InC3Te in P-6m2, temperature: 300 | Boltzmann equation in r2SCAN+rVV10 | mode-averaged phonon linewidth normalized by frequency at room temperature in r2SCAN with van der Waals corrections 0.9 % | off-diagonal share of the lattice thermal conductivity at room temperature from r2SCAN Boltzmann transport 1.00 %
Rb2BaSnTe4 in P212121, temperature: 300 | Boltzmann equation in r2SCAN+rVV10 | mode-averaged phonon linewidth normalized by frequency at room temperature in r2SCAN with van der Waals corrections 8.4 %